Computed values

Within r2SCAN+rVV10, ordered Cd₀.₂₅Zn₀.₇₅Se (space group Amm2) (at 300 K) is found to have a cubic forces at classical thermal displacements percent of harmonic of 22, a four phonon percent of heat carrying phonons scattering of 19 and a tunnelling percent of conductivity of 2.